According to r2SCAN, Cu6Zn (space group R-3) has a plasma frequency along the a axis of 9.3 eV and a c-axis plasma frequency of 9.2 eV. At the r2SCAN level, NbPd6Zn (space group P4/mmm) shows a ħω_p of 3.4 eV, a root mean square electron velocity on the Fermi surface of 0.42 ×10⁶ m/s, a total density of states at EF (spin up + spin down) of 0.39 per eV per atom, an Eliashberg coupling constant λ of 0.20, a transport electron-phonon coupling constant of 0.20 and a λtr-weighted median phonon energy of 15 meV. At the r2SCAN level, Ti3NiAl2N (space group Fd-3m) shows a ħω_p of 1.6 eV, a root mean square electron velocity on the Fermi surface of 0.22 ×10⁶ m/s, a ħω_ln of 30 meV, a coupling-weighted RMS phonon energy of 36 meV, an EPC constant λ × second moment of the phonon energy ⟨ω²⟩ of 230 meV² and an energy below which phonons contribute 50% of the EPC constant λ of 29 meV. According to r2SCAN, Y5RuCu4 (space group P4/mmm) has a plasma frequency along the a axis of 4.5 eV and a c-axis plasma frequency of 4.1 eV. According to r2SCAN, T2-V5SiB2 has a ħω_p of 3.1 eV, a root mean square electron velocity on the Fermi surface of 0.31 ×10⁶ m/s, a ħω_ln of 36 meV, a coupling-weighted RMS phonon energy of 41 meV, an EPC constant λ × second moment of the phonon energy ⟨ω²⟩ of 360 meV² and an energy below which phonons contribute 50% of the EPC constant λ of 35 meV. According to r2SCAN, ThCr2Si2-type SrCo2Si2 has a plasma frequency along the a axis of 3.4 eV and a c-axis plasma frequency of 4.3 eV. At the r2SCAN level, HP-LaPdSn shows a ħω_p of 2.1 eV, a root mean square electron velocity on the Fermi surface of 0.41 ×10⁶ m/s, a ħω_ln of 10 meV, a coupling-weighted RMS phonon energy of 12 meV, an EPC constant λ × second moment of the phonon energy ⟨ω²⟩ of 22 meV² and an energy below which phonons contribute 50% of the EPC constant λ of 11 meV. At the r2SCAN level, Ti8CuAg3 (space group P4/mmm) shows a ħω_p of 3.0 eV, a root mean square electron velocity on the Fermi surface of 0.33 ×10⁶ m/s, a ħω_ln of 16 meV, a coupling-weighted RMS phonon energy of 21 meV, an EPC constant λ × second moment of the phonon energy ⟨ω²⟩ of 150 meV² and an energy below which phonons contribute 50% of the EPC constant λ of 17 meV. At the PBEsol + spin-orbit coupling level, HfGeSe (space group P4/nmm) shows a ħω_p of 2.5 eV, a root mean square electron velocity on the Fermi surface of 0.57 ×10⁶ m/s, a ħω_ln of 18 meV, a coupling-weighted RMS phonon energy of 20 meV, an EPC constant λ × second moment of the phonon energy ⟨ω²⟩ of 57 meV² and an energy below which phonons contribute 50% of the EPC constant λ of 20 meV. At the PBEsol + spin-orbit coupling level, Zr4InSnC2 (space group P-6m2) shows a ħω_p of 3.7 eV, a root mean square electron velocity on the Fermi surface of 0.54 ×10⁶ m/s, a ħω_ln of 20 meV, a coupling-weighted RMS phonon energy of 31 meV, an EPC constant λ × second moment of the phonon energy ⟨ω²⟩ of 230 meV² and an energy below which phonons contribute 50% of the EPC constant λ of 21 meV. According to r2SCAN, Ag3Sn (space group I4/mmm) has a plasma frequency along the a axis of 7.3 eV and a c-axis plasma frequency of 6.7 eV. According to PBEsol + spin-orbit coupling, Sc4C2SbSe (space group P-6m2) has a plasma frequency along the a axis of 4.0 eV and a c-axis plasma frequency of 0.70 eV. At the r2SCAN level, Y3AlC3 (space group Pmma) shows a ħω_p of 3.3 eV, a root mean square electron velocity on the Fermi surface of 0.50 ×10⁶ m/s, a total density of states at EF (spin up + spin down) of 0.30 per eV per atom, an Eliashberg coupling constant λ of 0.34, a transport electron-phonon coupling constant of 0.38 and a λtr-weighted median phonon energy of 23 meV. At the PBEsol + spin-orbit coupling level, YGaI (space group P-3m1) shows a ħω_p of 1.7 eV, a root mean square electron velocity on the Fermi surface of 0.32 ×10⁶ m/s, a ħω_ln of 15 meV, a coupling-weighted RMS phonon energy of 17 meV, an EPC constant λ × second moment of the phonon energy ⟨ω²⟩ of 54 meV² and an energy below which phonons contribute 50% of the EPC constant λ of 16 meV. At the r2SCAN level, SrZn11 (space group I41/amd) shows a ħω_p of 4.2 eV, a root mean square electron velocity on the Fermi surface of 0.81 ×10⁶ m/s, a total density of states at EF (spin up + spin down) of 0.16 per eV per atom, an Eliashberg coupling constant λ of 0.25, a transport electron-phonon coupling constant of 0.25 and a λtr-weighted median phonon energy of 14 meV. At the r2SCAN level, CrB-type nickel monoboride shows a ħω_p of 5.1 eV, a root mean square electron velocity on the Fermi surface of 0.55 ×10⁶ m/s, a total density of states at EF (spin up + spin down) of 0.26 per eV per atom, an Eliashberg coupling constant λ of 0.23, a transport electron-phonon coupling constant of 0.27 and a λtr-weighted median phonon energy of 27 meV.